Calculated properties

Q: What does GW (G0W0@r2SCAN) give for C6H4BrNO (P21)?
A: The computed band gap E_g is 2.20 eV.

Task: estimate the PBEsol+SOC result for cubic Gd3In5O12 (Ia-3d, cubic).
Answer: maximum local spin moment 6.745 μB and maximum magnitude of the site-projected orbital moment 0.017 μB

Task: estimate the HISS result for α-O (under uniaxial strain of +2% in the [010] direction, other dimensions fixed).
Answer: maximum local spin moment 0.661 μB

Q: What does HSE03 give for monoclinic TaNb2Mo2W6 (Cm, monoclinic) (-3% (100) biaxial strain)?
A: The density of electronic states g(E) within roughly 0.4 eV on either side of the Fermi level is 0.376 states/eV per atom.